First-principles data

[HSE] Mg3Pt2Au in P4/mmm, tetragonal: lowest zone-centre optic mode frequency (negative when imaginary) = 59.09 1/cm
[GGA-PBEsol] Nb3Co4Cu in I4/mmm, tetragonal, at the lattice parameters of Nb3Ru4Cu: lowest zone-centre optic mode frequency (negative when imaginary) = 43.19 1/cm